Formula, Space group, Case, Theory, Remark, Result
orthorhombic SnSi7C8, "Pmm2, orthorhombic", -, PBEsol+D3, -, calculated widest gap near the Fermi level 0.865 eV; calculated gap between filled and empty levels 0.865 eV
Zn7S4Se3, R3, "I substituting for Se, 1 in 6", AM05, doubtful: it includes the strain energy of another functional's geometry, substitution energy 2.29 eV
monoclinic RhCoRu2Ni2, "Cm, monoclinic", -, HSEsol, -, density of states within about 0.4 eV of the Fermi level 0.540 states/eV per atom; spin polarisation near the Fermi level 2.29 %; largest spin moment on one atom 2.261 μB
tetragonal Zr2FeSi2(100) surface, "P4/mbm, tetragonal", 9.2 Å film, DFT (LDA), doubtful: it includes the strain energy of another functional's geometry, surface energy 2.46 J/m2